Simulation summary

Y₂MgPdO₅ (No. 33) by DFT (r2SCAN) -> formation energy -2.85 eV/atom
Mn₄Si₃ (No. 148), spin polarisation off by DFT (r2SCAN) -> formation energy -0.06 eV/atom
Ba4P2Te (I-42d) by r2SCAN+rVV10 -> formation energy -1.53 eV/atom
Ge₂RuO₆ (No. 162) by DFT (r2SCAN) -> formation energy -1.50 eV/atom